Task: estimate the PBEsol result for CsIO3 (R3m) (-1.6% biaxial strain in the (0001) plane) (remark: without LO-TO splitting).
Answer: maximum zone-center phonon frequency (no LO-TO splitting) 701 cm-1